When P on Sb's site at the Sb core of the 30° Shockley partial in GaSb (F-43m) (Burgers vector 1/6⟨112⟩, line along ⟨110⟩, glide plane (111), core structure: glide set, with its core atoms paired along the line, one defect per 17.3 Å of line) is calculated with DFT (r2SCAN), the distance from P to its nearest atom (in the bulk, charge 0) is 2.43 Å, the Löwdin charge of P (in the bulk, charge 0) is -0.05 e and the relaxation volume (in the bulk, charge 0) is -19.8 Å³.